Calculated properties

EuMn2Sb2 in P3m1 was studied in AM05+U, where its net magnetization equals 1.4 μB per atom.
GaBiO4 in Cmmm (+4.5% shear strain between [100] and [001]) was studied in PBEsol (remark: doubtful), where its softest optical mode frequency at q = 0 (negative if unstable) equals 86.92 cm⁻¹.
Within LDA, AlRh2W in P4/mmm, tetragonal (remark: doubtful: it includes the strain energy of another functional's geometry) is found to have a ΔEf of -0.6 eV atom⁻¹.
Within HSE06, Ga2CuLiSe4 in I-42m, tetragonal (uniaxial [100] strain of +1%) (remark: without LO-TO splitting) is found to have a top zone-centre optical mode of 371 cm⁻¹.
Within PBEsol, Pt2Ir in Immm, orthorhombic is found to have a softest optical mode frequency at q = 0 (negative if unstable) of 108.7 cm⁻¹.
Within HSE06, Cu6SnWSe4S4 in Imm2 (+2.4% biaxial strain in the (010) plane, other dimensions held) is found to have a calculated energy gap of 1.3 eV.
Within PET-OMat-S (machine-learned potential), ZnMg4S2Se3 in Imm2, orthorhombic is found to have a ΔEf of -1.2 eV atom⁻¹.
SnIrCa in P4/nmm, tetragonal was studied in PBEsol, where its softest optical mode frequency at q = 0 (negative if unstable) equals 84.86 cm⁻¹.